PBEsol predicts that NaBr₂F (space group P4/mmm) has a lowest optical phonon at the zone centre (negative if imaginary) of 54.05 cm⁻¹.